First-principles data

At the PBE level, rhombohedral ScVC2 in No. 166 (-2.4% biaxial strain parallel to (10-10)) shows an out-of-plane strain ε⊥ for the (10-10) orientation of 1.492 %.
At the PBEsol level, PdAu in R-3m (+2.4% biaxial strain in the (10-10) plane) shows an out-of-plane strain ε⊥ for the (10-10) orientation of -2.766 %.
At the PBE level, rhombohedral ordered Hf0.75Ti0.25N in No. 166 (+2.4% biaxial strain parallel to (10-10)) shows an out-of-plane strain ε⊥ for the (10-10) orientation of -1.562 %.
According to PBE, delafossite CuInO2 (+1.6% biaxial strain parallel to (10-10)) has an out-of-plane strain ε⊥ for the (10-10) orientation of -1.531 %.
At the PBE level, rhombohedral ordered Hf0.4Zr0.6C in No. 166 (-1% biaxial strain parallel to (10-10)) shows an out-of-plane strain ε⊥ for the (10-10) orientation of 0.517 %.
According to PBE, rhombohedral La2Au4AgPb in No. 166 (-3% biaxial strain parallel to (10-10)) has an out-of-plane strain ε⊥ for the (10-10) orientation of 5.569 %.
At the PBEsol level, rhombohedral CoNiSi4 in No. 166 (-1% biaxial strain parallel to (10-10)) shows an out-of-plane strain ε⊥ for the (10-10) orientation of 0.844 %.